At the sX-LDA level, Ga<sub>2</sub>HgS<sub>2</sub>Se<sub>2</sub> (space group No. 1) shows a calculated widest gap in the density of states around E<sub>F</sub> of 1.870 eV and a calculated energy separation between the highest filled and lowest empty states of 1.870 eV. At the HSE06 level, a neutral aluminum antisite on the magnesium site (Al<sub>Mg</sub>) in Al<sub>2</sub>MgSe<sub>4</sub> (space group No. 82) (56 atoms/cell) shows a calculated widest gap in the density of states around E<sub>F</sub> of 3.404 eV and a calculated energy separation between the highest filled and lowest empty states of 0.000 eV. According to DD-RSH-CAM, half-Heusler TiPtGe (space group F-43m) has a calculated widest gap in the density of states around E<sub>F</sub> of 1.339 eV and a calculated energy separation between the highest filled and lowest empty states of 1.339 eV. At the HSE06 level, rhenium replacing vanadium (Re<sub>V</sub>) in tetragonal zircon bismuth vanadate (space group No. 141) (on 1 of 6 sublattice sites) shows a calculated widest gap in the density of states around E<sub>F</sub> of 1.902 eV, a calculated energy separation between the highest filled and lowest empty states of 1.311 eV, a total spin moment per cell of 2 Bohr magnetons and a largest atomic spin magnetic moment of 1.438 Bohr magnetons. According to HSE06, a neutral lead vacancy defect (Vac<sub>Pb</sub>) (site 5 of 7) in Pb<sub>7</sub>SSe<sub>5</sub>Te (space group No. 8) (42 atoms/cell) has a calculated widest gap in the density of states around E<sub>F</sub> of 0.879 eV and a calculated energy separation between the highest filled and lowest empty states of 0.000 eV. According to HSE06, copper replacing silver (Cu<sub>Ag</sub>) in AgAuK<sub>2</sub>O<sub>4</sub> (space group No. 6) (on 1 of 4 sublattice sites) has a calculated widest gap in the density of states around E<sub>F</sub> of 2.371 eV and a calculated energy separation between the highest filled and lowest empty states of 2.371 eV. According to r²SCAN+rVV10, strontium replacing barium (Sr<sub>Ba</sub>) (10-fold site) in Ba<sub>4</sub>OBr<sub>6</sub> (space group No. 186) (on 1 of 16 sublattice sites) has a calculated widest gap in the density of states around E<sub>F</sub> of 4.901 eV and a calculated energy separation between the highest filled and lowest empty states of 4.901 eV. According to r²SCAN+D4, barium replacing strontium (Ba<sub>Sr</sub>) in Sr<sub>4</sub>As<sub>2</sub>Te (space group No. 227) (12.5% Ba doping) has a calculated widest gap in the density of states around E<sub>F</sub> of 1.557 eV and a calculated energy separation between the highest filled and lowest empty states of 1.557 eV.